Simulation summary

Hg3KF7 in C2/m was studied in r²SCAN, where its nearest neighbours (Hg–F) equals 2.24 Å and its nearest neighbours (K–F) equals 2.55 Å. Within r²SCAN+rVV10, U2LiK2S6 in C2/m is found to have a nearest neighbours (U–S) of 2.65 Å, a nearest neighbours (Li–S) of 2.72 Å and a nearest neighbours (K–S) of 3.17 Å.